Q: What does HSE06+D3(BJ) give for TaMo3S8 (Imm2, No. 44) (remark: doubtful: it includes the strain energy of another functional's geometry)?
A: The formation energy is -1.1 eV per atom.